Calculated properties

| Crystal | Symmetry | Theory | Conduction-band effective mass [m_0] |
|---|---|---|---|
| monoclinic Ag2PbCl4 | C2/m, monoclinic | MS0 | 0.72 |
| trigonal In4Ga2P5As | P3m1, trigonal | hybrid DFT (HSE06) | 0.09 |
| orthorhombic Zn3STe2 | Imm2, orthorhombic | r2SCAN+rVV10 | 0.14 |
| triclinic MgCdZnSe3 | P1, triclinic | DFT (r2SCAN) | 0.15 |